Calculated properties

SrO$_2$ (I4/mmm) by r2SCAN -> crystal density 4.76 g/cc, crystal binding energy relative to isolated atoms 4.58 eV atom⁻¹; vs measured: density = 4.78 g/cm³ (tetragonal, 298 K)
SnMn$_2$NaS$_6$ (C2/m) by r2SCAN -> crystal density 3.28 g/cc, crystal binding energy relative to isolated atoms 3.67 eV atom⁻¹